- non-crystalline In–Ga–Zn oxide with [In]:[Ga]:[Zn] = 5:1:6, random O atom, pristine: r2SCAN with half a core hole (remark: such values missed their lab check; a learned potential made the glass) mean O K-edge absorption centroid energy of the 10 O atoms bonded to 3 In and 1 Zn (window 528–548 eV, broadening 1 eV, energy scale calibrated to the measured peak of ZnO) 538.43 eV, centroid of the O K-edge X-ray absorption spectrum between 528 and 548 eV, broadened by 1 eV, aligned to the experimental peak of ZnO and averaged over the 3 sites where O is coordinated by 4 In 538.44 eV, O K-edge XAS centroid (528–548 eV, 1 eV broadening, calibrated to the measured ZnO peak, averaged over the 5 O sites bonded to 1 In, 1 Ga and 2 Zn) 538.81 eV, mean O K-edge absorption centroid energy of the 3 O atoms bonded to 1 In and 2 Zn (window 528–548 eV, broadening 1 eV, energy scale calibrated to the measured peak of ZnO) 538.53 eV, mean O K-edge absorption centroid energy of the 7 O atoms bonded to 1 In and 3 Zn (window 528–548 eV, broadening 1 eV, energy scale calibrated to the measured peak of ZnO) 538.75 eV, centroid of the O K-edge X-ray absorption spectrum between 528 and 548 eV, broadened by 1 eV, aligned to the experimental peak of ZnO and averaged over the 3 sites where O is coordinated by 4 Zn 538.91 eV
- amorphous InGaZnO4 (a-InGaZnO4), hydroxyl's O at interstitial H (charge +1): LAK with a full core hole on r2SCAN geometries (remark: such values missed their lab check; a learned potential made the glass; some sites aren't minima in HSE06; some sites include a lasting rearrangement of the glass) mean O K-edge absorption centroid energy of the 9 O atoms bonded to 1 In and 1 Ga (window 528–548 eV, broadening 1 eV, energy scale calibrated to the measured peak of ZnO) 539.52 eV, mean O K-edge absorption centroid energy of the 12 O atoms bonded to 1 In and 2 Zn (window 528–548 eV, broadening 1 eV, energy scale calibrated to the measured peak of ZnO) 539.43 eV, ΔE_onset at the O K absorption edge (same atom, with defect minus without), mean over 66 sites 1.94 eV, shift of the O K-edge absorption threshold with respect to the same atom in the absence of the defect, minimum across 66 sites 1.20 eV
- non-crystalline In–Ga–Zn oxide with [In]:[Ga]:[Zn] = 3:1:2, hydroxyl's O at interstitial H (charge +1): r2SCAN with a full core hole (remark: such values missed their lab check; a learned potential made the glass; some sites aren't minima in HSE06; some sites include a lasting rearrangement of the glass) mean O K-edge absorption centroid energy of the 9 O atoms bonded to 2 In and 1 Zn (window 528–548 eV, broadening 1 eV, energy scale calibrated to the measured peak of ZnO) 539.34 eV, centroid of the O K-edge X-ray absorption spectrum between 528 and 548 eV, broadened by 1 eV, aligned to the experimental peak of ZnO and averaged over the 6 sites where O is coordinated by 3 In 539.11 eV, ΔE_onset at the O K absorption edge (same atom, with defect minus without), mean over 29 sites 1.95 eV, shift of the O K-edge absorption threshold with respect to the same atom in the absence of the defect, minimum across 29 sites 0.89 eV, O K-edge XANES onset shift vs. the same atom without the defect (max of 29 sites) 3.00 eV, 1σ spread in the O K-edge onset shift across 29 sites 0.42 eV
- non-crystalline In–Ga–Zn oxide with [In]:[Ga]:[Zn] = 2:3:1, random O atom, pristine: r2SCAN with half a core hole (remark: such values missed their lab check; a learned potential made the glass) O K-edge XAS centroid (528–548 eV, 1 eV broadening, calibrated to the measured ZnO peak, averaged over the 4 O sites bonded to 1 In, 2 Ga and 1 Zn) 538.86 eV, O K-edge XAS centroid (528–548 eV, 1 eV broadening, calibrated to the measured ZnO peak, averaged over the 3 O sites bonded to 1 In, 1 Ga and 1 Zn) 538.73 eV
- In-Ga-O in the amorphous phase (In:Ga at. ratio 3:1), O atom (of those within 4 Å) whose 1s level changes most at an O vacancy (charge 0): LAK with a full core hole on r2SCAN geometries (remark: such values missed their lab check; a learned potential made the glass; some sites may ionize in a larger cell; some sites aren't minima in HSE06; some sites include a lasting rearrangement of the glass) centroid of the O K-edge X-ray absorption spectrum between 528 and 548 eV, broadened by 1 eV, aligned to the experimental peak of ZnO and averaged over the 5 sites where O is coordinated by 4 In 537.99 eV, mean O K-edge absorption centroid energy of the 3 O atoms bonded to 1 In and 2 Ga (window 528–548 eV, broadening 1 eV, energy scale calibrated to the measured peak of ZnO) 538.89 eV, ΔE_onset at the O K absorption edge (same atom, with defect minus without), mean over 28 sites -0.33 eV, shift of the O K-edge absorption threshold with respect to the same atom in the absence of the defect, minimum across 28 sites -0.92 eV, O K-edge XANES onset shift vs. the same atom without the defect (max of 28 sites) 0.64 eV, 1σ spread in the O K-edge onset shift across 28 sites 0.35 eV